r²SCAN-D4//ωB97X-D3(BJ) run on gas-phase dissociation RuCpMe(CO) → RuCpMe + CO (remark: not checked against measurements) finished: bond dissociation energy at 0 K = 2.29 eV
PBE0-D3(BJ)//ωB97X-D3(BJ) run on the gas-phase dissociative electron attachment e⁻ + SiMe3(OMe) → SiMe3⁻ + OCH3 (remark: not checked against measurements) finished: thermochemical threshold energy at 0 K = 4.02 eV